| Crystal | Space group | System | Functional | Result |
|---|---|---|---|---|
| InBr$_{3}$ | C2/m | sheet, 1 layer | PBEsol+D3(BJ) | calculated electronic band gap 3.0 eV |
| La2SbSe | R-3m | (11-20) surface, 11.1 Å film | HSEsol | electron work function 2.9 eV |
| (10$\bar{1}$0)-oriented Hf$_{6}$NiSe$_{2}$ surface | P$\bar{6}$2m | 6.3 Å film | r²SCAN | mean distance to the closest neighbouring atom 2.700 angstrom; geometric slab thickness excluding atomic radii 4.745 angstrom; shortest interatomic distance d$_{min}$ 2.541 angstrom |
| Hf6GaBi2 | P-62m | (10-10) surface, 6.6 Å film | r2SCAN+SOC | calculated electronic band gap 0.0 eV |
| (100)-oriented HfRhNiZn surface | I$\bar{4}$m2 | 10.1 Å film | optB86b-vdW | N(E) within ~0.2 eV of E$_{F}$ 0.559 states/eV per atom |
| LiGaSi2O6 | C2/c | Sb substituting for Si, 1 in 8 | HSE06 | calculated widest band gap in the vicinity of the Fermi level 2.253 eV; calculated highest occupied to lowest unoccupied eigenvalue gap 1.800 eV; total spin moment m$_{s}$ of the cell 1 Bohr magnetons; maximum spin magnetic moment on a single atom 0.236 Bohr magnetons |
| Ti$_{2}$Si$_{3}$C$_{5}$ | Imm2 | neutral Si-on-Ti antisite defect, 50-atom cell, from the pure elements | r²SCAN | E$_{f}$ 0.2 eV |
| (0001)-oriented Ta$_{5}$W$_{2}$ surface | R$\bar{3}$m | 19.5 Å film | BEEF-vdW | electron work function 4.0 eV |
| (110)-oriented Sc$_{2}$ZnGa surface | Fm$\bar{3}$m | 9.3 Å film | PET-OMAD-S (machine-learned potential) | specific surface energy 1.4 J m-2 |
| Sc$_{8}$TaSbS$_{4}$ | Amm2 | - | PET-MAD-S 1.6 (machine-learned potential) | cell volume per atom 21 Å^3/atom |
| Pt$_{3}$Cu$_{2}$Al$_{10}$ | I4/mmm | - | r2SCAN+rVV10 | N(E) within ~0.4 eV of E$_{F}$ 0.344 states/eV per atom |
| InBi2 | P6/mmm | - | r²SCAN | cell volume per atom 31 Å^3/atom |